## single Al adatom on clean GaAs(110)
DFT (PBEsol) results
remark: the same calculation in r2SCAN+rVV10 missed its lab check on metal adatoms
E<sub>ad</sub>, free-atom reference (negative for exothermic adsorption): -2.522 eV

## HfO2 (Pca21), Ti on Hf's site next to Zr on Hf's site, charge +1, spin 1/2, about C1 symmetry, nucleus: Zr with 7 O at 2.01 to 2.51 Å, part of the defect, 4.68 Å from the atom with the most spin
HSE06 hybrid DFT results
remark: hardly checked against measurements for such a metal; a lower, rearranged state exists; the isotropic part is numerically unsure by about 3 MHz; the electron may be partly the host's own; the isotropic part lacks core polarization
⁹¹Zr principal hyperfine coupling constant of smallest magnitude: 1.23 MHz
⁹¹Zr principal hyperfine coupling constant of intermediate magnitude: 1.29 MHz
⁹¹Zr principal hyperfine coupling constant of largest magnitude: -2.92 MHz

## Ru2Al3 (I4/mmm), Mo migration by the vacancy mechanism, on Ru's site, paired with a vacancy of Ru
PBEsol on r2SCAN geometries results
remark: not checked against measurements
impurity–vacancy binding energy (positive if attractive): 0.25 eV

## cubic yttria, O-site F (F<sub>O</sub>), μ<sub>tot</sub>(q = +1) = 0 μB, μ<sub>tot</sub>(q = 0) = 1 μB
HISS results
remark: this method missed its lab check
(+1/0) thermodynamic transition level above the valence band edge: 5.78 eV
(+1/0) thermodynamic transition level below the conduction band edge: 0.64 eV

## W (Im-3m), randomly placed Ag atoms on W sites, 3.0 per 100 lattice sites
r2SCAN on PBEsol geometries results
density of states at the Fermi level: 0.44 states/(eV atom)

## pristine (001) facet of C54-type TiSi<sub>2</sub>, surface Si atom (bonded to 2 Si and 4 Ti, and to Ge of the adsorbate; level with the adsorbate-free surface's top heavy atom; one of 2 alike) beside reacted GeCl4 (split into Ge (on Si) and 4 × Cl (on Ti)), areal coverage of 0.64 per square nanometer
r2SCAN ΔSCF on r2SCAN+rVV10 geometries results
remark: its lab check passed, but had no case like this; the thin slab distorts; the surface is metastable, as it has a lower form; other products may be lower
BE(Si 2p3/2) relative to the Fermi edge with single-line experimental calibration: 99.21 eV
silicon 2p3/2 core-electron binding energy shift (ΔCEBE) from the same level in the substrate: 0.24 eV
initial-state contribution to the Si 2p3/2 core-level shift relative to the substrate peak: 0.33 eV
final-state component of the Si 2p3/2 CLS (referenced to the substrate line): -0.09 eV

## monoclinic gallium(III) oxide, Ga-site Au (Au<sub>Ga</sub>), octahedral Ga site, neutral charge state, defect concentration 1 × 10²⁰ cm⁻³, directionally averaged
PBEsol (partly with r2SCAN force constants) + T-matrix and Boltzmann transport results
remark: the same calculation in r2SCAN missed its lab check
κ<sub>L</sub> (300 K, defect mass perturbation only): 14.1 W m⁻¹ K⁻¹
phonon thermal conductivity at 300 K with defect-induced force-constant changes but no mass difference: 15.3 W m⁻¹ K⁻¹

## diamond cubic Si (Fd-3m), C on Si's site next to Te on Si's site, in its lowest form at each charge
DD-r2SCAN results
(+1/0) thermodynamic transition level above the valence band edge: 0.50 eV
rate of change with pressure of E<sub>T</sub> − E<sub>V</sub> for the (+1/0) level: -10 meV/GPa
shift per unit pressure of the (+1/0) trap depth measured from the conduction band edge, E<sub>C</sub> − E<sub>T</sub>: -7 meV/GPa